Calculated properties

Compound; Space group; Theory; Remark; Largest atomic moment [μB]; Magnetisation [T]; Size of the spin polarisation at Fermi level [%]; Lead of parallel spins over the best other order [meV per magnetic atom]
SrLaFeTiSiN₃; P4/nmm, No. 129; r²SCAN; the magnetic order is undecided; 2.24; 0.19; 50; 0.0